Computed values

| crystal | space group | method | ΔE_f [eV/atom] |
|---|---|---|---|
| orthorhombic NiPt2Cu3 | No. 47 | DFT-r2SCAN | -0.1 |